Within SevenNet-l3i5 (machine-learned potential), Ta5Sb in Cmmm is found to have a relative total energy (P2/m phase taken as zero) of 0.00 meV/atom. PtFe3 in #123 was studied in MEAM (force field), where its relative total energy (P2/m phase taken as zero) equals 79.73 meV/atom.